DFT results

ωB97X-D3(BJ) predicts that the gas-phase oxidative addition Rh(EtCp) + HI → RhH(EtCp)I has a Hirshfeld charge of Rh in the first reactant of 0.23 e, a R_I–H (reacting bond in reactant 2) of 1.61 Å, an I-H Mayer BO (reacting bond, reactant 2) of 0.99 and a Hirshfeld charge on I in the second reactant of -0.06 e. ωB97X-D3(BJ) predicts that the gas-phase OA reaction Rh(C2H4)2(acac) + CH3OH ⟶ RhH(C2H4)2(CH3O)(acac) (acac: acetylacetonate) has a Hirshfeld charge of Rh in the first reactant of 0.36 e, a R_O–H (reacting bond in reactant 2) of 0.96 Å, an O-H Mayer BO (reacting bond, reactant 2) of 0.98 and a Hirshfeld charge on O in the second reactant of -0.26 e.